DFT results

hydrogen-terminated silicon (111) with one Si-H bond per top-layer atom, etch step (*Si)3Si• + NF3(g) → (*Si)3SiF + NF2(g) (the dangling bond taking F from NF3), supercell cross-section 1.15 nm² by transition-state theory on HSE06-D3(BJ)//r²SCAN+rVV10 (remark: this method missed its lab check on barriers; semilocal DFT tends to lower or remove radicals' barriers) => log10 of the rate of crossing the barrier in s⁻¹ (from the gas at 1 Torr, per free site, 25 °C) -0.5, log10 of the rate of crossing the barrier in s⁻¹ (from the gas at 1 Torr, per free site, 250 °C) 1.0, log10 of the rate of crossing the barrier in s⁻¹ (from the gas at 1 Torr, per free site, 600 °C) 2.1, log10 of the rate constant of crossing the barrier in s⁻¹ (from the adsorbed state, 25 °C) 8.3
α-cristobalite SiO2(101) with 4.9 single silanols per nm², reaction O-Mo(NtBu)2(NMe2)* + NH3 → O-Mo(NtBu)2(NH2)* + HNMe2 (co-reactant's ligand exchange; following O-H* + Mo(NtBu)2(NMe2)2 → O-Mo(NtBu)2(NMe2)* + HNMe2; the grafted Mo is bonded to one O of the surface), 1.63 nm² cell by transition-state theory on HSE06-D3(BJ)//r²SCAN+rVV10 (remark: r2SCAN+rVV10 missed its lab check on barriers; a higher saddle may lie on the way; a lower path may exist) => log10 of the rate of crossing the barrier in s⁻¹ (from the gas at 1 Torr, per free site, 100 °C) -5.2, log10 of the rate of crossing the barrier in s⁻¹ (from the gas at 1 Torr, per free site, 200 °C) -3.7, log10 of the rate of crossing the barrier in s⁻¹ (from the gas at 1 Torr, per free site, 300 °C) -2.7, log10 of the rate of crossing the barrier in s⁻¹ (from the gas at 1 Torr, per free site, 400 °C) -2.0, log10 of the rate constant of crossing the barrier in s⁻¹ (from the adsorbed state, 100 °C) -2.9, log10 of the rate constant of crossing the barrier in s⁻¹ (from the adsorbed state, 200 °C) 0.2